First-principles data

Within PBE, a (11-20) slab of CsRbTiF6 (No. 156) (6.0 Å slab) is found to have an ionization potential of 7.54 eV.
Cs2TiBrI2Cl3 (No. 8) was studied in PBE (remark: doubtful: it includes the strain energy of another functional's geometry), where its energy of formation equals -1.59 eV per atom.